According to DFT-LDA, a 2D form of manganese telluride (MnTe2) (space group P-3m1, #164) (2L) has a net magnetization of 0.78 μB per atom.